DFT results

Formula	System	Method	Remark	E<sub>a</sub>,app along the proposed path (gas-phase reactant as reference) [eV]
the reaction HI* → H* + I* on Al/Rh-terminated RhAl(110) precovered with 7.9 P per nm²	1.01 nm² cell	rev-vdW-DF2	this method missed its lab check on clean surfaces' barriers; the layer has a lower arrangement that the search missed; the search may have missed a lower arrangement of the layer; no saddle, as the path falls straight to the products; a reactant or product has no intact minimum	-0.47
elementary step O<sub>3</sub>* → O<sub>2</sub>* + O* on O-covered Rh(211) with 7.5 preadsorbed O atoms per nm²	1.07 nm² cell	RPBE//rev-vdW-DF2	the layer rearranges into a higher form than its reference, and a lower one may exist; any barrier to entering the layer is left out; no saddle, as the path falls straight to the products	-0.87
the reaction BH3* → BH2* + H* on Ir(211) precovered with 3.7 B per nm²	1.09 nm² cell	rev-vdW-DF2	this method missed its lab check on clean surfaces' barriers; no saddle was found on the path; the top lies below the separated reactants or products	-2.92